BaMgSe<sub>2</sub> (P6<sub>3</sub>/mmc) by DFT (LDA) => orientationally averaged effective hole mass (harmonic average) 0.309 m₀
LuAl2GaN4 (Pmm2) by DFT (r2SCAN) => orientationally averaged effective hole mass (harmonic average) 1.794 m₀
ordered InBr<sub>2.5</sub>Cl<sub>0.5</sub> (P1) by r²SCAN+D4 (remark: doubtful) => orientationally averaged effective hole mass (harmonic average) 1.695 m₀
BiBr<sub>5</sub>IInNa<sub>2</sub> (P1) by DFT (r2SCAN) => orientationally averaged effective hole mass (harmonic average) 0.823 m₀, G<sub>Hill</sub> 5.16 GPa, VRH-averaged elastic modulus E 13.98 GPa, VRH Poisson's ratio 0.355, longitudinal sound velocity v<sub>l</sub> (polycrystalline) 2.336 km s⁻¹
Ga<sub>2</sub>O<sub>4</sub>Zn (Cmcm) by PBEsol+D3 => orientationally averaged effective hole mass (harmonic average) 1.374 m₀
Br<sub>2</sub>Cl<sub>2</sub>Cs<sub>2</sub>Zn (I4/mmm) by DFT (r2SCAN) (remark: doubtful) => orientationally averaged effective hole mass (harmonic average) 2.192 m₀
Ba4Se2BrCl3 (Cm) by DFT (r2SCAN) (remark: doubtful) => orientationally averaged effective hole mass (harmonic average) 5.026 m₀
O<sub>8</sub>PtS<sub>2</sub> (C2/m) by SCAN+rVV10 (remark: doubtful: it relaxed to a cell whose proportions differ from the given one's by over 8%) => orientationally averaged effective hole mass (harmonic average) 4.064 m₀